Crystal & Case & Method & Remark & Shortest bond from adsorbate Cl to surface Hf [Å] & Shortest bond from adsorbate Mo to surface O [Å] & Largest change in Mo-Cl bond length on adsorption [Å] \\
\hline
MoCl5 on fluorinated m-HfO2(001) (7.6 bridging F/nm²) & adsorbed as the whole molecule, 0.95 per square nanometre & r²SCAN+rVV10 & one of several forms of this termination; the surface is metastable, as it has a lower form & 2.62 & 1.94 & 0.232 \\